DFT results

Compound & Symmetry & Theory & Result \\
\hline
NiGaLa$_{2}$B$_{2}$N$_{2}$ & P-4m2 & LDA & volume 13 Å³/atom \\
ZrMg$_{6}$O$_{8}$ & Fm-3m & r2SCAN & theoretical band gap 5.3 eV \\
Zn$_{6}$CdS$_{7}$ & R3m & HISS & volume 20 Å³/atom \\
ZnCdMgSeS$_{2}$ & C2 & r2SCAN-L & electron effective mass 0.19 m_e \\